Calculated properties

PET-MAD, on structures that it relaxed and DFT didn't predicts that a (010)-oriented surface of orthorhombic NiLa2C in Cmcm (remark: on the LaC side of (010), C next to La, H to C) has a co-adsorption energy of neighbouring CH4 fragments from a machine-learning interatomic potential at its own optimised geometries of -0.31 eV. PET-MAD, on structures that it relaxed and DFT didn't predicts that the (131) surface of LaNiGa2 in Cmcm (remark: on (131), nearest to Ni) has a co-adsorption energy of neighbouring CH4 fragments from a machine-learning interatomic potential at its own optimised geometries of -0.30 eV.